First-principles data

At the optB86b-vdW level, an antiparallel bilayer of H-WTe2 in AbA CbC stacking (registry given bottom first, anions in caps) (remark: not checked against measurements) shows an interlayer shear frequency ωS in the rigid-layer model of 7.9 cm⁻¹ and an out-of-plane rigid-layer mode frequency of 19.7 cm⁻¹.
According to optB86b-vdW, a bilayer of α-In2Se3-type In2Te3 (fourfold side up) on α-In2Se3-type In2Te3 (fourfold side down) in AbBcA CaBbC stacking (sites lettered from the bottom, anions in capitals) (remark: not checked against measurements; a layer's own planes slip at some shifts, so it may keep its form only by symmetry) has an interlayer shear frequency ωS in the rigid-layer model of 10.3 cm⁻¹ and an out-of-plane rigid-layer mode frequency of 19.5 cm⁻¹.
At the optB86b-vdW level, parallel-stacked bilayer MgBr2 (AbC AbC) (registry given bottom first, anions in caps) (remark: not checked against measurements) shows an interlayer shear frequency ωS in the rigid-layer model of 15.2 cm⁻¹ and an out-of-plane rigid-layer mode frequency of 31.7 cm⁻¹.